First-principles data

* Ag2Si (R-3m, #166), constrained to the Li2Si lattice: PBEsol phonon-limited basal-plane resistivity at 300 K 14.28 micro-ohm cm, phonon-induced electrical resistivity in the c direction at 300 K 26.51 micro-ohm cm, electron-phonon mass enhancement parameter λ 0.444, mean free path of electrons at 300 K 8.886 nm
* CaGa2SiP2N2 (Fmm2, #42): SevenNet-0 (machine-learned potential) heat of formation -0.53 eV per atom